Calculated properties

Task: estimate the harmonic transition-state theory on optB88-vdW//rev-vdW-DF2 result for the elementary step cyclo[CCCH2CH2CCCH2CH]* → cyclo[CCCH2CH2CCCHCH]* + H* on the Ru(0001) surface (remark: the same calculation in rev-vdW-DF2 missed its lab check on barriers).
Answer: log10 k_fwd (s⁻¹) at 200 °C 5.9, log10 k_fwd (s⁻¹) at 300 °C 7.2, log10 k_fwd (s⁻¹) at 400 °C 8.2 and log10 k_b (s⁻¹ per site, unit coverages) at 300 °C 3.9